Compound; Case; Functional; Remark; Result
bare (0001) face of cobalt; tricarbonyl(1,3-cyclohexadiene)ruthenium adsorbed, A = 0.84 nm², P = 10 Pa; transition-state theory on rev-vdW-DF2//r2SCAN+rVV10; this method missed its lab check on desorption; log10 of the fractional coverage of physisorbed or chemisorbed intact molecules in equilibrium with the gas at 250 °C, not counting reactions 0.0
amorphous HfO2 with 6.7 OH/nm²; "tris(methylcyclopentadienyl)yttrium adsorbed on a full inhibitor layer of (dimethylamino)trimethylsilane (bound by SiMe3(NMe2) + H* → SiC3H9* + C2H7N; 2.5 per nm²), less one molecule per cell,, A = 1.19 nm², P = 10 Pa"; transition-state theory on optB88-vdW//r2SCAN+rVV10; "not checked against measurements; one patch of a glass that a learned potential made; with estimated vibrations"; log10 of the fractional coverage of physisorbed or chemisorbed intact molecules in equilibrium with the gas at 250 °C, not counting reactions -2.1
bare TiN(100) surface; "tricarbonyl(trimethylenemethane)ruthenium adsorbed on a full inhibitor layer of 2,2,6,6-tetramethyl-3,5-heptanedione (enol) (bound by Hthd → C11H19O2* + ½ H2; 1.7 per nm²), less one molecule per cell,, A = 1.78 nm², P = 10 Pa"; transition-state theory on optB88-vdW//r2SCAN+rVV10; "not checked against measurements; its electronic state is in doubt; with estimated vibrations"; log10 of the fractional coverage of physisorbed or chemisorbed intact molecules in equilibrium with the gas at 250 °C, not counting reactions -2.5
bare (0001) face of ruthenium; "tricarbonyl(trimethylenemethane)ruthenium adsorbed on a full inhibitor layer of imidazole (bound by imidazole → C3H3N2* + ½ H2; 4.4 per nm²), A = 1.57 nm², P = 10 Pa"; transition-state theory on optB88-vdW//r2SCAN+rVV10; "not checked against measurements; with estimated vibrations"; log10 of the fractional coverage of physisorbed or chemisorbed intact molecules in equilibrium with the gas at 250 °C, not counting reactions -7.0
bare (110) face of molybdenum; "H2 adsorbed on a full inhibitor layer of methanesulfonic acid (bound by MeSO3H → CH3SO3* + ½ H2; 5.9 per nm²), A = 1.54 nm², P = 10 Pa"; transition-state theory on r2SCAN+rVV10; this method missed its lab check on layers' densities and losses; log10 of the fractional coverage of physisorbed or chemisorbed intact molecules in equilibrium with the gas at 250 °C, not counting reactions -8.0
bare (111) face of iridium; "tricarbonyl(trimethylenemethane)ruthenium adsorbed on a full inhibitor layer of aniline (bound by aniline → aniline*; 1.3 per nm²), A = 1.59 nm², P = 10 Pa"; transition-state theory on rev-vdW-DF2//r2SCAN+rVV10; "not checked against measurements; with estimated vibrations"; log10 of the fractional coverage of physisorbed or chemisorbed intact molecules in equilibrium with the gas at 250 °C, not counting reactions -7.8
bare Pt(111); bis(acetylacetonato)dicarbonylruthenium adsorbed, 1.67 nm² cell, gas at 10 Pa; transition-state theory on rev-vdW-DF2//r2SCAN+rVV10; "this method missed its lab check on desorption; its electronic state is in doubt; the adsorbed molecule has a nearly broken bond"; log10 of the fractional coverage of physisorbed or chemisorbed intact molecules in equilibrium with the gas at 250 °C, not counting reactions 0.0
amorphous WO3 with 4.1 × 10¹⁴ OH/cm² (model of W native oxide); "MoO2Cl2 adsorbed on a full inhibitor layer of butylphosphonic acid (bound by BuPO3H2 + OH* → PC4H10O3* + H2O; 1.4 per nm²), A = 1.46 nm², P = 10 Pa"; transition-state theory on ωB97M-V//r2SCAN+rVV10; "not checked against measurements; one patch of a glass that a learned potential made; with estimated vibrations"; log10 of the fractional coverage of physisorbed or chemisorbed intact molecules in equilibrium with the gas at 400 °C, not counting reactions -9.5
Si0.5Ge0.5(100) with OH on the Si end and H on the Ge end of each dimer, placed on alternate sides of the row; "MoO2Cl2 adsorbed on a full inhibitor layer of (dimethylamino)trimethylsilane (bound by SiMe3(NMe2) + H* → SiC3H9* + C2H7N; 3.3 per nm²), less one molecule per cell,, A = 1.22 nm², P = 10 Pa"; transition-state theory on r2SCAN+rVV10; "not checked against measurements; one random arrangement of the alloy; with estimated vibrations"; log10 of the fractional coverage of physisorbed or chemisorbed intact molecules in equilibrium with the gas at 400 °C, not counting reactions -7.6
bare W(110); "MoCl5 adsorbed on a full inhibitor layer of (3-aminopropyl)triethoxysilane (bound by APTES → SiC7H18NO2* + C2H5O*; 1.3 per nm²), less one molecule per cell,, 1.48 nm² cell, gas at 10 Pa"; transition-state theory on optB88-vdW//r2SCAN+rVV10; "not checked against measurements; its electronic state is in doubt; with estimated vibrations"; log10 of the fractional coverage of physisorbed or chemisorbed intact molecules in equilibrium with the gas at 400 °C, not counting reactions 0.0
amorphous-like RuO2 layer on Ru(0001) with 3.8 surface OH per nm² (modelling Ru's native oxide); "tetrakis(dimethylamido)hafnium adsorbed on a full inhibitor layer of acetylacetone (enol) (bound by Hacac + OH* → C5H7O2* + H2O; 2.5 per nm²), A = 1.57 nm², P = 10 Pa"; transition-state theory on optB88-vdW//r2SCAN+rVV10; "not checked against measurements; its electronic state is in doubt; one patch of a glass that a learned potential made; with estimated vibrations"; log10 of the fractional coverage of physisorbed or chemisorbed intact molecules in equilibrium with the gas at 250 °C, not counting reactions -2.7
Si(100)-(2×1), with one H on each dimer atom, carrying the product of Mo(PhEt)2 → Mo(PhEt)* + PhEt (with further changes of bonds); H2 adsorbed, A = 1.18 nm², P = 10 Pa; transition-state theory on rev-vdW-DF2//r2SCAN+rVV10; "not checked against measurements; the precursor's own reaction is doubtful"; log10 of the fractional coverage of physisorbed or chemisorbed intact molecules in equilibrium with the gas at 250 °C, not counting reactions -8.3